With DFT-PBE, we obtain for MnCo4Al3 (space group Im-3m) a density of 6.67 g/cm³, an energy above competing phases of 10 meV/atom, a cohesive energy of 4.75 eV/atom and a states at Fermi level of 0.32 per eV per atom.

With DFT (r2SCAN), we obtain for EuSiH₂ (space group Pnma, no. 62) a density of 5.48 g/cm³, an energy above competing phases of 33 meV/atom, a cohesive energy of 3.36 eV/atom and a states at Fermi level of 0.13 per eV per atom.

With r2SCAN+rVV10, we obtain for Ca3Cu2O4I2 (space group I4/mmm) a density of 4.88 g/cm³, an energy above competing phases of -8 meV/atom and a cohesive energy of 4.67 eV/atom.

With DFT (r2SCAN), we obtain for Mn2Rh4PtAlB2 (space group P4/mbm) (no spin) a density of 10.64 g/cm³, a cohesive energy of 5.08 eV/atom and a states at Fermi level of 0.618 per eV per atom.

With r2SCAN+U, we obtain for MnNiTl₂O₆ (space group R-3, no. 148) a density of 9.26 g/cm³ and an energy above competing phases of 40 meV/atom.

With DFT (r2SCAN), we obtain for double perovskite RhCuLa₂O₆ a density of 7.34 g/cm³, an energy above competing phases of 0 meV/atom, a cohesive energy of 5.75 eV/atom and a states at Fermi level of 0.03 per eV per atom.

Calculations on GaNi₃Nb₂ (space group P6₃/mmc, no. 194) with DFT-PBE yield a density of 8.80 g/cm³, a cohesive energy of 5.46 eV/atom and a states at Fermi level of 1.37 per eV per atom.

Calculations on InNaS₂ (space group R-3m, no. 166) with r2SCAN+rVV10 yield a density of 4.06 g/cm³, an energy above competing phases of -81 meV/atom and a cohesive energy of 3.60 eV/atom.